DFT results

[GGA-PBEsol] ordered Mg0.5Cd0.5Se0.75Te0.25 (11-20) (No. 160), 10.8 Å film: ionization potential (IP) = 5.51 eV
[GGA-PBEsol] BeZnTe2 (110) (No. 122), 6.2 Å film: ionization potential (IP) = 5.36 eV
[GGA-PBEsol] MgGaNO (100) (No. 29), 11.2 Å film: ionization potential (IP) = 5.08 eV
[GGA-PBEsol] TlIn4I5 (100) (No. 71), 9.6 Å film: ionization potential (IP) = 4.81 eV
[r2SCAN+D3(BJ)-ATM] MgCu2Se2 (11-20) (No. 166), 7.8 Å film: ionization potential (IP) = 5.00 eV
[r²SCAN] CaP4 (010) (No. 14), 5.2 Å film: ionization potential (IP) = 5.33 eV
[r²SCAN] CdHfF6, slab cut parallel to the (001) plane, about 8 Å thick, with Br for the outermost F: ionization potential (IP) = 8.04 eV
[TM] SrScCuSeTe2 (110) (No. 63), 4.0 Å film: ionization potential (IP) = 4.76 eV
[GGA-PBEsol] Cs2MgCl4 (I4/mmm), (100) surface, 5.1 Å film: ionization potential (IP) = 5.91 eV
[HSEsol] Li2TlMnBr6 (100) (No. 2), 15.6 Å film (remark: doubtful: the cells may differ in a second way, such as a distortion that only some of them made, so their differences needn't come from the stated change): ionization potential (IP) = 7.39 eV
[GGA-PBEsol] KCNS (Pbcm), (010) surface, 13.1 Å film: ionization potential (IP) = 5.96 eV
[r²SCAN] Ag2HgSiS3Te (010) (No. 8), 7.9 Å film: ionization potential (IP) = 6.05 eV